First-principles data

According to HSE06 at r2SCAN's lattice, the (Sn(Si)–N(Si)) defect complex in c-silicon (defect charge -1, Cs symmetry, near-C3v geometry) has a mean distance from N to 3 Si neighbours (for the defect's N, 64-site cell, one k-point) of 1.838 Å.